Simulation summary

| Crystal | Space group | Case | Functional | Result |
|---|---|---|---|---|
| B8 barium oxide | - | [1-100] axis strained uniaxially by +1.2% | PBEsol+D3(BJ)+SOC | energy relative to the unstrained cell 0.671 meV/atom; uniaxial stress, positive in tension 0.937 GPa |
| S | P3221 | +0.75% uniaxial strain along [0001] | PET-OMat-S+D3(BJ) (machine-learned potential) | energy relative to the unstrained cell 0.527 meV/atom; uniaxial stress, positive in tension 0.956 GPa |
| InAlPAs | Pmm2 | -2.4% biaxial strain in the (010) plane | r²SCAN | energy relative to the unstrained cell 12.98 meV/atom; mean in-plane stress, positive in tension -3.613 GPa |
| TiAl3-type Pd3In | No. 139 | uniaxially strained by +2.25% along [110], zero transverse strain | PET-OMat-S (machine-learned potential) | energy relative to the unstrained cell 4.481 meV/atom; uniaxial stress, positive in tension 3.752 GPa |
| osmium ruthenium iron phosphide (OsRuFe2P8) | No. 12 | [001] axis strained uniaxially by -1% | SevenNet-0+D3(BJ) (machine-learned potential) | energy relative to the unstrained cell 0.905 meV/atom; uniaxial stress, positive in tension -2.116 GPa |
| HfPt3S8 | P-3m1 | +3% biaxial strain in the (0001) plane | r2SCAN+D3(BJ) | energy relative to the unstrained cell 22.49 meV/atom; mean in-plane stress, positive in tension 6.103 GPa |
| AlB2-type vanadium diboride | No. 191 | +1.5% shear, axes [0001] and [1-100] | PET-MAD-S 1.6 (machine-learned potential) | energy relative to the unstrained cell 1.098 meV/atom; shear stress 3.138 GPa |
| titanium orthosilicate (TiSiO4) | No. 82 | +3% biaxial strain in (001), no Poisson relaxation | rigid-ion Morse (force field) | energy relative to the unstrained cell 24.29 meV/atom; mean in-plane stress, positive in tension 6.103 GPa |
| Cd3Zn3S2Se4 | No. 156 | [1-100] axis strained uniaxially by -0.8% | r²SCAN | energy relative to the unstrained cell 0.278 meV/atom; uniaxial stress, positive in tension -0.453 GPa |
| hcp cadmium | - | [11-20] axis strained uniaxially by -0.75% | MACE-MPA-0 (machine-learned potential) | energy relative to the unstrained cell 0.175 meV/atom; uniaxial stress, positive in tension -0.344 GPa |
| 8H-silicon carbide | - | +1% biaxial strain in (0001), no Poisson relaxation | GFN1-xTB (tight binding) | energy relative to the unstrained cell 3.612 meV/atom; mean in-plane stress, positive in tension 5.022 GPa |
| SnGeSi4 | I-4m2 | +1.2% shear strain between [110] and [001] | GFN1-xTB (tight binding) | energy relative to the unstrained cell 0.398 meV/atom; shear stress 0.457 GPa |
| gallium aluminum phosphide (Ga2AlP3) | No. 156 | biaxially strained by +1% in the (0001) plane | PBEsol+D3(BJ) | energy relative to the unstrained cell 2.376 meV/atom; mean in-plane stress, positive in tension 1.933 GPa |
| TaP | I41md | +1.6% biaxial strain in the (001) plane | PBEsol | energy relative to the unstrained cell 9.947 meV/atom; mean in-plane stress, positive in tension 6.411 GPa |
| indium aluminum tungsten oxide (InAlWO6) | No. 163 | biaxially strained by +1% in the (0001) plane | r²SCAN | energy relative to the unstrained cell 2.673 meV/atom; mean in-plane stress, positive in tension 3.873 GPa |
| InGaSSe | No. 186 | +1.5% shear, axes [1-100] and [0001] | MACE-MPA-0+D3(BJ) (machine-learned potential) | energy relative to the unstrained cell 0.195 meV/atom; shear stress 0.159 GPa |